Simulation summary

formula	space group	case	method	remark	result
elpasolite CrF6KRb2	-	cell parameters taken from Rb2AgCrF6	GGA-PBE	-	mean distance to the nearest neighbour 2.211 Å; mean distance from the K site to its 6 nearest neighbours 2.462 Å
ordered CdSe<sub>0.25</sub>Te<sub>0.75</sub>	Pm	-	PET-OMat-S (machine-learned potential)	-	volume 34.7 Å³ per atom
AsIn<sub>3</sub>P<sub>2</sub>	Pmm2	(001) biaxial strain, ε = +1%	PET-OMat-S+D3(BJ) (machine-learned potential)	-	energy relative to the unstrained cell 1.262 meV/atom; mean in-plane stress, positive in tension 0.756 GPa
GaInSSe	P-6m2	-	HSEsol	-	computed smallest direct gap 1.105 eV
Ba<sub>2</sub>InO<sub>6</sub>Sb	R-3	-	r²SCAN	doubtful	formation energy -2.41 eV per atom
Ga4SbP3	P-43m	-	GGA-PBE	-	computed smallest direct gap 0.431 eV
Na<sub>3</sub>PS<sub>4</sub>	P-42<sub>1</sub>c	at a pressure of 6 GPa	LDA	-	mean electronic relative permittivity 5.127
FeIrO<sub>6</sub>Sr<sub>3</sub>	R-3c	-	PBE+U	-	formation energy -2.39 eV per atom